Calculated properties

transition-state theory on HSE06-D3(BJ)//r2SCAN+rVV10 predicts that CF3C2H4SH adsorbed on SiOCH model surface of methylated a-SiO2 (2.8 Si-CH3/nm², 1.4 OH/nm²) (1.45 nm² supercell, gas pressure 10 Pa) (remark: not checked against measurements; one patch of a glass that a learned potential made; the slab may have a lower form) has a log10 of the equilibrium fractional coverage by the intact molecule, ignoring reactions (250 °C) of -7.0.